We ran B3LYP-D4/C-PCM on the second transition state (TS2) for breaking the Si-N bond of the Si3N4 model cluster Si(NHSiH3)3-NH2 with HCl in water (3 further explicit waters, etchant at 1 mol/L, its parts already together, associative path; at this point: Si-N breaks) and found that its length of the Si–N bond to the leaving group is 2.726 Å and its imaginary frequency (absolute value) is 104 1/cm.
When the fourth intermediate in the aqueous cleavage of the Si-N bond of SiF3-NHSiH3 (a cluster model of silicon nitride) by H2F3⁻ (3 further explicit waters, etchant at 1 mol/L, associative path; at this point: adduct) is calculated with B3LYP-D4/C-PCM, the length of the Si–N bond to the leaving group is 1.983 Å, the Si–O bond distance (new bond) is 1.783 Å and the angle θ between the newly formed bond and the bond to the leaving group (LG) is 88 °.
We ran ωB97X-D3(BJ) on the gas-phase reaction Si(CH3)3(N(CH3)2) + cyclo[NHSiH2NHSiH2] → Si(CH3)3(cyclo[NSiH2NHSiH2]) + HN(CH3)2 (second reactant: a molecular model of a silazane ring of two Si; surface modeled: silicon nitride) and found that its Si–N bond distance (reacting bond, first reactant) is 1.74 Å, its BO_Mayer(Si–N) of the reacting bond in reactant 1 is 1.07 and its Si Hirshfeld charge (first reactant) is 0.41 e.
When the fourth transition state in the aqueous cleavage of the Si-N bond of Si(NH2)2(OH)-NHSiH3 (a cluster model of silicon nitride) by water (helped by HF) (3 further explicit waters, etchant at 1 mol/L, associative path; at this point: Si-N breaks) is calculated with B3LYP-D4/C-PCM, the length of the Si–N bond to the leaving group is 2.760 Å and the imaginary frequency (absolute value) is 35 1/cm.
We ran ωB97X-D3(BJ) on the transition structure for the gas-phase conversion of C6H5NH2 and Si(NH2)(OSiH3)3 into NH3 and Si(OSiH3)3(NHC6H5) (singlet path; second reactant: a molecular model of an amino group on oxide; surface modeled: silicon oxynitride) and found that its forming Si–N bond length is 1.92 Å and its Mayer bond index for the forming Si-N bond is 0.77.
We ran B3LYP-D4/C-PCM on the second TS in the Si-N bond-breaking reaction of the SiCN model cluster Si(NH2)3-NHSi(CH3)3 with OH⁻(aq) (3 further explicit waters, etchant at 1 mol/L, associative path; at this point: H transfer) and found that its length of the Si–N bond to the leaving group is 1.968 Å and its imaginary frequency (absolute value) is 1108 1/cm.
When the eighth transition state in the aqueous cleavage of the Si-N bond of Si(NH2)2F-NHSiH3 (a cluster model of silicon nitride) by F⁻ (6 further explicit waters, etchant at 1 mol/L, associative path; at this point: H transfer) is calculated with B3LYP-D4/C-PCM, the length of the Si–N bond to the leaving group is 2.042 Å and the imaginary frequency (absolute value) is 1010 1/cm.
We ran B3LYP-D4/C-PCM on the third transition state in the aqueous cleavage of the Si-N bond of Si(NH2)3-NHCH3 (a cluster model of SiCN) by HF with H3O⁺ (3 further explicit waters, etchant at 1 mol/L, its parts already together, associative path; at this point: 2 H transfers) and found that its length of the Si–N bond to the leaving group is 1.949 Å and its imaginary frequency (absolute value) is 953 1/cm.